At the r2SCAN meta-GGA level, cubic indium(III) oxide (No. 206) (bixbyite-type, (011)[100] shear, remaining stresses relaxed) (remark: not checked against measurements; earlier instabilities weren't tested) shows an engineering shear strain at the peak stress of 24.5 %.

At the RPBE level, cubic rhodium aluminide (No. 221) (fully relaxed (110)[1-11] shear deformation) (remark: not checked against measurements) shows an engineering shear strain at the peak stress of 28 %.

At the r2SCAN meta-GGA level, hexagonal palladium silicide (No. 189) (Fe2P-type phase, under pure shear stress on (11-20) along [0001]) (remark: not checked against measurements) shows an engineering shear strain at the peak stress of 15.1 %.

According to DFT (PBEsol), hexagonal rhenium (No. 194) (fully relaxed (10-10)[-12-10] shear deformation) (remark: not checked against measurements; in r2SCAN the structure is unstable, or nearly so, even before it's strained; earlier instabilities weren't tested) has an engineering shear strain at the peak stress of 16.6 %.